Computed values

Within PET-OMAD-S (machine-learned potential), orthorhombic MgTiCu4 (space group Cmmm) (remark: without LO-TO splitting) is found to have a highest zone-center phonon frequency of 311 cm⁻¹.

trigonal Si5C (space group P3m1) was studied in GFN1-xTB (tight binding) (remark: without LO-TO splitting), where its highest zone-center phonon frequency equals 635 cm⁻¹.

Within SevenNet-0 (machine-learned potential), tetragonal CoPtNi2 (space group P4/mmm) (remark: without LO-TO splitting) is found to have a highest zone-center phonon frequency of 234 cm⁻¹.

monoclinic Hf2Pt2ZnHg (space group C2/m) was studied in r²SCAN (remark: without LO-TO splitting), where its highest zone-center phonon frequency equals 200 cm⁻¹.